DFT results

* K2Ca2IBr5 (Amm2): PBEsol polycrystalline shear modulus in the Voigt-Reuss-Hill approximation 6.08 GPa, E_VRH 16.46 GPa, maximum phonon frequency at Γ (simulation cell) 213.0 cm^-1, enthalpy of mixing ΔH_mix from the Cmcm end members KCaBr3 and KCaI3 7.850 meV/atom, Poisson's ratio (Voigt–Reuss–Hill average) 0.353, polycrystalline P-wave velocity 2.774 km s⁻¹
* AgAuSe2Sr2Te4Y2 (Amm2): r²SCAN (remark: without LO-TO splitting) ω_max(Γ) 171 cm^-1
* SrLaCu intermetallic (Cmcm): PBEsol density of states within about 0.2 eV of the Fermi energy 1.202 states/eV per atom, polycrystalline shear modulus in the Voigt-Reuss-Hill approximation 10.44 GPa, E_VRH 27.10 GPa, Poisson's ratio (Voigt–Reuss–Hill average) 0.298, polycrystalline P-wave velocity 2.724 km s⁻¹, isotropic aggregate VS 1.460 km s⁻¹
* ilmenite-type MnNiO3: PBEsol (remark: without LO-TO splitting) ω_max(Γ) 638 cm^-1
* Cu2TeI3Br3 (P1): r2SCAN+D3(BJ) calculated band gap Eg 1.3 eV
* InScO3 (indium scandium oxide) (R3c): r²SCAN CBM effective mass 0.40 mₑ
* ordered RbTa0.5Nb0.5S3 (Imm2): TM E_f -1.1 eV per atom
* BCu2GaS4 (I-4), uniaxially strained by +1.5% along [100]: PBEsol minimum optical phonon frequency ω_min at the Γ point (imaginary modes negative) 86.11 cm^-1